Calculations on a nanosheet of ordered W₀.₅Mo₀.₅S₁.₅Se₀.₅ [C2/m, #12] (3-layer) with HSE06+D3(BJ) yield an electron effective mass of 0.43 mₑ.